rev-vdW-DF2 predicts that a 2D slab of ordered Hf₀.₇₅Ti₀.₂₅S₂ (space group No. 10) (1 layer) has an electron affinity of 5.64 eV. LAK predicts that a (0001)-oriented film of SiO₂ (silicon(IV) oxide) (about 7 Å thick, with Se for the outermost O) has an electron affinity of 3.87 eV. PBEsol predicts that the (100) facet of YSc₂InN₄ (space group No. 119) (6.9 Å film) has an electron affinity of 2.90 eV. HSE06@PBE gives the (101̄0) facet of BaCP₂ (space group No. 166) (6.0 Å film) an electron affinity of 3.30 eV.